r2SCAN run on TiZnCuKSe3S (Ama2) finished: rigidity modulus = 10 GPa, E = 26 GPa
r2SCAN run on CoMo3Ge8 (C2/m) finished: rigidity modulus = 109 GPa, E = 264 GPa